Simulation summary

- AFI-structured SiO2 at a temperature of 250 K and a pressure of 1 bar, 10% CF4 in N2: PBE-D4 selectivity 45.2